vdW-DF-cx gives Zr$_2$PtPd (Cmmm, no. 65) a density of electronic states g(E) within roughly 0.2 eV on either side of the Fermi level of 1.067 states/eV per atom and a ⟨v$_F$⟩ of 4.463 10⁵ m/s. r2SCAN+rVV10 predicts that B2 RhIn (biaxially strained by -3% in the (001) plane) has a density of electronic states g(E) within roughly 0.2 eV on either side of the Fermi level of 0.309 states/eV per atom, a ⟨v$_F$⟩ of 7.245 10⁵ m/s and a direction-averaged in-plane stress σ$_{ip}$ (positive for tension) of -1.353 GPa. rev-vdW-DF2 gives PbNb$_2$GaSb$_2$ (P$\bar{4}$m2, no. 115) a density of electronic states g(E) within roughly 0.2 eV on either side of the Fermi level of 0.431 states/eV per atom. OFR2 gives InGa$_2$AlAs$_4$ (C2/m, no. 12) a density of electronic states g(E) within roughly 0.2 eV on either side of the Fermi level of 0.377 states/eV per atom.